* SrCu4P2 (R-3m, No. 166), lattice fixed to that of BaCu4P2: DFT-PBEsol D(E) averaged from about 0.2 eV below to about 0.2 eV above E_F 0.253 states/eV per atom
* SrGaSn3 (I4mm, No. 107): rVV10 D(E) averaged from about 0.2 eV below to about 0.2 eV above E_F 0.419 states/eV per atom
* Zr4CN3 (P-3m1): HISS D(E) averaged from about 0.2 eV below to about 0.2 eV above E_F 0.208 states/eV per atom
* ZrAuGa2 (P4/mmm, No. 123): DFT-PBEsol D(E) averaged from about 0.2 eV below to about 0.2 eV above E_F 0.360 states/eV per atom, mean Fermi velocity ⟨v_F⟩ 6.411 10⁵ m/s, shear modulus (VRH average) 55.55 GPa, E_VRH 145.8 GPa, elastic stiffness coefficient c11 189.1 GPa, elastic stiffness coefficient c12 112.2 GPa
* HfN (P-62m, No. 189): DFT-HSE06 D(E) averaged from about 0.2 eV below to about 0.2 eV above E_F 0.312 states/eV per atom
* L10 PtPd (P4/mmm, No. 123): SOGGA D(E) averaged from about 0.2 eV below to about 0.2 eV above E_F 1.784 states/eV per atom, mean Fermi velocity ⟨v_F⟩ 3.515 10⁵ m/s, direction-averaged ω_p 7.954 eV, in-plane Drude plasma frequency 8.082 eV, Drude plasma energy ħω_p along the c axis 7.693 eV, orientation-averaged ρλ product 3.947 10⁻¹⁶ Ω m²
* Hf3Si (Pm-3m, No. 221), lattice fixed to that of Ti3Si: HSEsol D(E) averaged from about 0.2 eV below to about 0.2 eV above E_F 0.677 states/eV per atom, mean Fermi velocity ⟨v_F⟩ 4.537 10⁵ m/s
* Au2ZrAl (P4/mmm, No. 123): optB86b-vdW (remark: doubtful) D(E) averaged from about 0.2 eV below to about 0.2 eV above E_F 0.650 states/eV per atom, mean Fermi velocity ⟨v_F⟩ 5.560 10⁵ m/s
* CaY2Cu (P4/mmm, No. 123): DFT-HSE06 D(E) averaged from about 0.2 eV below to about 0.2 eV above E_F 0.632 states/eV per atom, mean Fermi velocity ⟨v_F⟩ 3.527 10⁵ m/s
* Ta2GeSi3 (P4mm): DFT-HSE06 D(E) averaged from about 0.2 eV below to about 0.2 eV above E_F 0.213 states/eV per atom, shear modulus (VRH average) 167.4 GPa, E_VRH 387.2 GPa, ν_VRH 0.156, polycrystalline P-wave velocity 6.524 km s⁻¹, transverse sound velocity v_t of the polycrystalline aggregate 4.164 km s⁻¹
* ScRuGe (P-62m, No. 189): DFT (LDA) D(E) averaged from about 0.2 eV below to about 0.2 eV above E_F 0.345 states/eV per atom
* ScNbV4 (F-43m, No. 216): MS2 (remark: doubtful: the average over energy may be far from the value at the Fermi level itself, and can even change the other way) D(E) averaged from about 0.2 eV below to about 0.2 eV above E_F 2.156 states/eV per atom
* HfPb2 (Cmcm): DFT-r2SCAN D(E) averaged from about 0.2 eV below to about 0.2 eV above E_F 0.364 states/eV per atom
* Zr6CuIn (Pm-3): DFT-HSE06 D(E) averaged from about 0.2 eV below to about 0.2 eV above E_F 0.816 states/eV per atom, shear modulus (VRH average) 54.02 GPa, E_VRH 136.9 GPa, elastic stiffness coefficient c11 196.4 GPa, elastic stiffness coefficient c12 48.48 GPa, elastic stiffness coefficient c44 43.68 GPa
* MoP (P-6m2, No. 187), sheared by +2.25% between the [11-20] and [1-100] axes: DFT-r2SCAN D(E) averaged from about 0.2 eV below to about 0.2 eV above E_F 0.378 states/eV per atom, mean Fermi velocity ⟨v_F⟩ 6.316 10⁵ m/s, direction-averaged ω_p 5.484 eV, orientation-averaged ρλ product 11.45 10⁻¹⁶ Ω m², ΔE vs. the undeformed cell 2.729 meV per atom, shear component of the stress tensor 2.678 GPa
* Y2Pt2Ni (Immm, No. 71): DFT-PBEsol (remark: doubtful: the average over energy may be far from the value at the Fermi level itself, and can even change the other way) D(E) averaged from about 0.2 eV below to about 0.2 eV above E_F 0.935 states/eV per atom